Ag7Zn3 (space group C2/m) (-1% biaxial strain in the (001) plane) was studied in r²SCAN+D4, where its cell volume per atom equals 16.0 Å³/atom.